formula  space group  method  theoretical minimum direct band gap [eV]  crystal density [g/cc]  signed distance to the hull of all other phases (positive above) [meV atom⁻¹]
InAsO3  R3m  HSEsol  5.21  5.21  38